Within DFT-r2SCAN, a (110) slab of AgLa₂As [Cmcm] (film 8.0 angstroms in thickness) is found to have a surface energy of 0.87 J/m². A (100) slab of AgErTe₂ [P4̄2₁m] (film 3.5 angstroms in thickness) was studied in DFT-HSE06 (remark: doubtful), where its theoretical band gap equals 1.16 eV. Within BEEF-vdW, a Hf_Zr center in Ru₂NbZr [P4/mmm] (1-in-8 replacement) (remark: doubtful: it includes the strain energy of another functional's geometry) is found to have a substitution energy of -0.28 eV. Within DFT-HSE06, a (010) slab of GaFeGe [Fddd] (film 8.5 angstroms in thickness) is found to have a theoretical band gap of 0.00 eV.